Q: What does GGA-PBEsol give for C15 NaAu2?
A: The density of states within about 0.2 eV of the Fermi level is 0.228 states/eV per atom, the shear modulus (Hill average) is 32.33 GPa, the Young's modulus (Hill average) is 86.37 GPa, the elastic constant C11 is 118.4 GPa, the elastic constant C12 is 72.48 GPa and the elastic constant C44 is 40.65 GPa.

Q: What does AM05 give for tetragonal AgTi3 (space group I4/mmm) (fixed AgAl3 cell)?
A: The density of states within about 0.2 eV of the Fermi level is 1.562 states/eV per atom and the mean Fermi velocity is 1.782 10⁵ m/s.

Task: estimate the PW91 result for tetragonal HfNbC2 (space group P4/mmm).
Answer: density of states within about 0.2 eV of the Fermi level 0.298 states/eV per atom and mean Fermi velocity 7.067 10⁵ m/s

Task: estimate the DFT-LDA result for HfZr2N3 (space group I4/mmm).
Answer: density of states within about 0.2 eV of the Fermi level 0.300 states/eV per atom

Task: estimate the MS2 result for HfAu2In (space group Fm-3m).
Answer: density of states within about 0.2 eV of the Fermi level 0.306 states/eV per atom

Task: estimate the r2SCAN meta-GGA result for rock salt lanthanum monosulfide (ε_biax = -2.4% in the (001) plane, all other strains zero).
Answer: density of states within about 0.2 eV of the Fermi level 0.525 states/eV per atom, mean Fermi velocity 7.462 10⁵ m/s, Drude plasma energy (mean over directions) 6.041 eV, Drude plasma energy (in the basal plane) 6.123 eV, Drude plasma energy (along c) 5.873 eV and resistivity times mean free path, ρλ (mean over directions) 11.07 10⁻¹⁶ Ω m²

Q: What does GGA-PBEsol give for cubic Li2CuPb (space group F-43m)?
A: The density of states within about 0.2 eV of the Fermi level is 0.259 states/eV per atom, the mean Fermi velocity is 10.12 10⁵ m/s, the shear modulus (Hill average) is 28.37 GPa, the Young's modulus (Hill average) is 71.76 GPa, the elastic constant C11 is 67.90 GPa and the elastic constant C12 is 42.34 GPa.

Task: estimate the r2SCAN meta-GGA result for rock salt titanium mononitride (space group Fm-3m).
Answer: density of states within about 0.2 eV of the Fermi level 0.407 states/eV per atom, mean Fermi velocity 7.312 10⁵ m/s, Drude plasma energy (mean over directions) 7.844 eV and resistivity times mean free path, ρλ (mean over directions) 6.046 10⁻¹⁶ Ω m²
Measurements on it find a plasma energy of 7 eV.

Q: What does DFT-LDA give for trigonal ZrMoN (space group P3m1)?
A: The density of states within about 0.2 eV of the Fermi level is 0.310 states/eV per atom and the mean Fermi velocity is 5.774 10⁵ m/s.

Task: estimate the SCAN result for B2 nickel monoaluminide (space group Pm-3m).
Answer: density of states within about 0.2 eV of the Fermi level 0.398 states/eV per atom and mean Fermi velocity 7.253 10⁵ m/s

Task: estimate the PBEsol+D3(BJ) result for blue gold (AuIn2).
Answer: density of states within about 0.2 eV of the Fermi level 0.324 states/eV per atom and mean Fermi velocity 11.91 10⁵ m/s

Q: What does LAK give for hexagonal PbHg2 (space group P6/mmm)?
A: The density of states within about 0.2 eV of the Fermi level is 0.341 states/eV per atom and the mean Fermi velocity is 10.75 10⁵ m/s.

Q: What does PBE+rVV10L give for A15 Nb3Ga?
A: The density of states within about 0.2 eV of the Fermi level is 1.533 states/eV per atom.

Task: estimate the GGA-PBEsol result for fluorite-type platinum dialuminide (space group Fm-3m) ((110) plane strained biaxially by +0.8%).
Answer: density of states within about 0.2 eV of the Fermi level 0.394 states/eV per atom, mean Fermi velocity 9.861 10⁵ m/s, Drude plasma energy (mean over directions) 7.978 eV, resistivity times mean free path, ρλ (mean over directions) 8.181 10⁻¹⁶ Ω m², energy relative to the unstrained cell 1.286 meV/atom and mean in-plane stress, positive in tension 1.443 GPa

Q: What does BLYP give for trigonal TaNbCN (space group P3m1) (fixed TaMoCN cell)?
A: The density of states within about 0.2 eV of the Fermi level is 0.515 states/eV per atom and the mean Fermi velocity is 4.041 10⁵ m/s.

Task: estimate the r2SCAN meta-GGA result for shandite Rh3Sn2S2.
Answer: density of states within about 0.2 eV of the Fermi level 0.611 states/eV per atom

Task: estimate the GGA-PBE result for cubic CaNi2 (space group Fd-3m) (fixed CaPd2 cell).
Answer: density of states within about 0.2 eV of the Fermi level 1.086 states/eV per atom, spin polarisation near the Fermi level -22.90 % and largest spin moment on one atom 0.183 μB

Task: estimate the GGA-PBE result for CsCl-type TaMo (fixed WMo cell).
Answer: density of states within about 0.2 eV of the Fermi level 0.558 states/eV per atom, shear modulus (Hill average) 100.3 GPa, Young's modulus (Hill average) 269.2 GPa, elastic constant C11 455.1 GPa, elastic constant C12 198.1 GPa and elastic constant C44 84.90 GPa

Q: What does SCAN give for tetragonal Co2ZrSi2 (space group I4/mmm)?
A: The density of states within about 0.2 eV of the Fermi level is 0.423 states/eV per atom.

Q: What does r2SCAN meta-GGA give for OsO2 (space group P42/mnm) (remark: doubtful)?
A: The density of states within about 0.2 eV of the Fermi level is 0.370 states/eV per atom.

Q: What does DFT-LDA give for D022 vanadium trialuminide?
A: The density of states within about 0.2 eV of the Fermi level is 0.211 states/eV per atom and the mean Fermi velocity is 2.151 10⁵ m/s.

Task: estimate the DFT-LDA result for tetragonal TiHfCAs (space group P4/mmm).
Answer: density of states within about 0.2 eV of the Fermi level 0.407 states/eV per atom and mean Fermi velocity 5.481 10⁵ m/s

Task: estimate the DFT-LDA result for NaCl-type scandium monosulfide (under 8 GPa pressure).
Answer: density of states within about 0.2 eV of the Fermi level 0.441 states/eV per atom and mean Fermi velocity 8.313 10⁵ m/s

Task: estimate the WC result for ε-Ti2N (space group P42/mnm).
Answer: density of states within about 0.2 eV of the Fermi level 0.487 states/eV per atom